- niobium substituting for a single rhodium atom 0.5 Å beneath the silicon-terminated (011) surface of RhSi in the MnP structure, crystal axes b, a, c in order of increasing length: rev-vdW-DF2 (remark: this method missed its lab check on pure metals) ΔE_sub (Nb from Nb(s), Rh to Rh(s)) 1.81 eV, ΔE_seg (this site minus the equivalent site at 3.3 Å depth) 0.15 eV